Computed values

wurtz-stannite Cu2HgS4Si, Ca_Cu center, 1 out of 8 by DFT-PBEsol → calculated widest gap near the Fermi level 0.399 eV, calculated gap between filled and empty levels 0.000 eV
barium titanium tin oxide Ba3TiSn2O9 [P-3m1], Pb_Sn center, 1 out of 4 by DFT-HSE06 → calculated widest gap near the Fermi level 3.260 eV, calculated gap between filled and empty levels 3.260 eV